cubic Be<sub>3</sub>As<sub>2</sub> (Ia-3, no. 206) was studied in r²SCAN, where its enthalpy of formation equals -0.14 eV/atom.
Within r²SCAN, hexagonal NaRh<sub>6</sub>Si<sub>4</sub> (P-6m2, no. 187) is found to have an enthalpy of formation of -0.79 eV/atom.
tetragonal SrPd<sub>2</sub>Ge<sub>2</sub> (I4/mmm, no. 139) was studied in PBE, where its enthalpy of formation equals -0.71 eV/atom.
tetragonal Pb<sub>2</sub>FeOsO<sub>6</sub> (I4/m, no. 87) was studied in r2SCAN+U, where its enthalpy of formation equals -1.38 eV/atom.
orthorhombic NaP (P2<sub>1</sub>2<sub>1</sub>2<sub>1</sub>, no. 19) was studied in r2SCAN+rVV10, where its enthalpy of formation equals -0.50 eV/atom.
Within r2SCAN+U, FeV(BO3)2 (R-3) is found to have an enthalpy of formation of -2.42 eV/atom.
rhombohedral RbBe<sub>2</sub>(BO<sub>3</sub>)F<sub>2</sub> (R-3c, no. 167) was studied in r²SCAN, where its enthalpy of formation equals -3.04 eV/atom.
rhombohedral NaTi<sub>2</sub>O<sub>2</sub> (R-3m, no. 166) was studied in r²SCAN, where its enthalpy of formation equals -2.23 eV/atom.
Within r2SCAN+rVV10, trigonal AlCrSe<sub>3</sub> (P-3m1, no. 164) is found to have an enthalpy of formation of -0.88 eV/atom.
Within r2SCAN+rVV10, orthorhombic K<sub>2</sub>HfAs<sub>2</sub> (Ibam, no. 72) is found to have an enthalpy of formation of -0.82 eV/atom.
Within r²SCAN, monoclinic ZnSi<sub>2</sub>N<sub>2</sub>Br<sub>4</sub> (P2<sub>1</sub>, no. 4) is found to have an enthalpy of formation of -1.09 eV/atom.
rhombohedral Cu<sub>2</sub>NiCo<sub>3</sub>S<sub>8</sub> (R3m, no. 160) was studied in r²SCAN, where its enthalpy of formation equals -0.43 eV/atom.
Within r²SCAN, orthorhombic BeClF (P2<sub>1</sub>2<sub>1</sub>2<sub>1</sub>, no. 19) is found to have an enthalpy of formation of -2.56 eV/atom.
Within PBE+U, tetragonal Fe<sub>2</sub>GeO<sub>5</sub> (I4<sub>1</sub>/amd, no. 141) is found to have an enthalpy of formation of -1.70 eV/atom.
Within r²SCAN, rhombohedral Mg<sub>3</sub>Rh<sub>3</sub>PtBi (R-3m, no. 166) is found to have an enthalpy of formation of -0.51 eV/atom.
Within r²SCAN, cubic TiTc<sub>3</sub> (Fm-3m, no. 225) is found to have an enthalpy of formation of -0.26 eV/atom.